Computed values

| compound | space group | case | method | remark | result |
|---|---|---|---|---|---|
| CoAuSn4 | P4/mmm, no. 123 | (1 0 1) face, 14.8-Å-thick slab | DFT-PBEsol | - | theoretical E_gap 0.0 eV |
| B2 CoAl | Pm-3m, no. 221 | vanadium incorporated on the Al sublattice, 1 in every 16 substituted | DFT-r2SCAN | - | unit cell dimension a 2.826 angstrom; average distance from the impurity site to the 8 nearest atoms 2.418 angstrom; relative change in mean atomic volume 0.283 % |
| GdH3 | P-3c1, no. 165 | neutral Li interstitial (Li_i), 24-atom host supercell | DFT-PBEsol | - | maximum host-atom displacement Δr_max 0.573 angstrom |
| ScOBr | Pmmn, no. 59 | nanosheet, 1L | SCAN+rVV10 | - | theoretical E_gap 3.8 eV |
| Li4Ca3Si2N6 | C2/m, no. 12 | O incorporated on the N sublattice (O_N) (4-fold site), 1 in every 12 substituted | SevenNet-l3i5 (machine-learned potential) | - | ΔE_sub -2.0 eV |
| Li2VGeO5 | P4/nmm, no. 129 | - | BEEF-vdW | - | maximum spin magnetic moment on a single atom 0.971 μB |
| SnGe11 | Pm, no. 6 | Sb incorporated on the Ge sublattice (Sb_Ge) (site 1 of 11), 1 in every 44 substituted | DFT-r2SCAN | - | unit cell dimension a 7.096 angstrom; b lattice parameter 4.092 angstrom; unit-cell parameter c 10.02 angstrom; average distance from the impurity site to the 4 nearest atoms 2.668 angstrom; relative change in mean atomic volume 1.706 % |
| Y4SiAs2Se | I-4m2 | - | DFT-PBEsol | - | density of states within about 0.4 eV of the Fermi energy 0.212 states/eV per atom |
| Sr3CaIrO6 | R-3c, no. 167 | S incorporated on the O sublattice (S_O), 1 in every 24 substituted | vdW-DF-cx | - | total magnetization of the cell 3.972 μB; maximum spin magnetic moment on a single atom 0.574 μB |
| In4Al2B2Sb7As | Imm2, no. 44 | - | DFT-PBEsol | - | theoretical E_gap 0.0 eV |
| Mg3HgZn2Te6 | P3m1 | neutral Zn vacancy (site 2 of 2), 36-atom cell | N12 | doubtful: the moment doesn't fit the electron count, so bands are partly filled on this k-mesh | total magnetization of the cell 1.276 μB; maximum spin magnetic moment on a single atom 0.146 μB |
| 1T-TiS2 | P-3m1, no. 164 | Nb incorporated on the Ti sublattice (Nb_Ti), 1 in every 9 substituted | r2SCAN+D3(BJ) | - | unit cell dimension a 3.398 angstrom; unit-cell parameter c 5.719 angstrom; average distance from the impurity site to the 6 nearest atoms 2.450 angstrom; relative change in mean atomic volume 0.048 % |
| Ni3Au3InSn5 | P3m1, no. 156 | neutral Ni-site vacancy (V_Ni) (site 1 of 3), 36-atom host supercell | DFT-HSE06 | - | density of states within about 0.4 eV of the Fermi energy 0.356 states/eV per atom |
| KScTe4 | P4/nbm | - | DFT-r2SCAN | - | volume per atom 32 Å³ per atom |
| V10Co | C2/m | - | MEAM (force field) | - | volume per atom 13 Å³ per atom |
| Mg3Ge2 | P43212 | (100) surface, 8.0 Å film | DFT-HSE06 | doubtful: it includes the strain energy of another functional's geometry | surface energy 0.6 J m⁻² |
| Pb4SnSSe4 | I4/m, no. 87 | (1 0 0) face, 9.5-Å-thick slab | EV93 | - | electron affinity (EA) 2.9 eV |
| BaNiGa2 | Cmcm | - | DFT-HSE06 | - | density of states within about 0.2 eV of the Fermi energy 0.464 states/eV per atom |
| GeTe | - | nanosheet | DFT-PBEsol | - | ionization potential 4.7 eV |
| In2Se | P63/mmc, no. 194 | neutral Se-site vacancy (V_Se), 24-atom simulation cell, In-rich chemical potentials | DFT-r2SCAN | - | E_form 1.1 eV |
| HgMoNiIr | I4/mmm, no. 139 | - | DFT-HSE06 | - | ΔE_f 0.1 eV atom⁻¹ |
| Zr2Ta3Si4 | P21/c, no. 14 | (0 1 0) face, 13.6-Å-thick slab | r2SCAN+SOC | - | theoretical E_gap 0.0 eV |
| WMoAl10 | P312 | - | DFT-r2SCAN | - | density of states within about 0.4 eV of the Fermi energy 0.177 states/eV per atom |
| Ti3Sb | Pm-3m | (111) surface, 7.1 Å film | DFT (LDA) | - | density of states within about 0.2 eV of the Fermi energy 1.465 states/eV per atom |
| W2Cr2CN3 | P-6m2, no. 187 | Mo incorporated on the W sublattice (Mo_W), 5.56% Mo-doped | r2SCAN+rVV10 | - | density of states within about 0.4 eV of the Fermi energy 0.542 states/eV per atom |
| TaNb2CN2 | P-6m2 | O substituting for N (next to 3 Nb and 3 Ta), 1 in 16 | SG4 | - | density of states within about 0.4 eV of the Fermi energy 0.314 states/eV per atom |
| RuWO5 | Pmma | neutral F interstitial, 28-atom cell | revTPSS | - | density of states within about 0.4 eV of the Fermi energy 0.209 states/eV per atom |
| MnAl | Pm-3m, no. 221 | In incorporated on the Mn sublattice (In_Mn), 1 in every 16 substituted | DFT-r2SCAN | doubtful | total magnetization of the cell 48.07 μB |
| TiNbSe4 | C2/m, no. 12 | - | DFT (LDA) | - | density of states within about 0.4 eV of the Fermi energy 0.479 states/eV per atom |
| NbWSi3C5 | P3m1, no. 156 | neutral Nb-site vacancy (V_Nb), pure-element reservoirs, 40-atom supercell | N12 | doubtful: it includes the strain energy of another functional's geometry | E_form 3.9 eV |
| Pb2SiGeO6 | Fm-3m, no. 225 | - | RPA@r2SCAN | - | mixing enthalpy with respect to Pm-3m PbSiO3 and Pm-3m PbGeO3 -2.717 meV per atom |
| NaCuBrI | P3m1, no. 156 | (11-20) face, 8.7-Å-thick slab | HISS | - | theoretical minimum direct band gap 3.901 eV |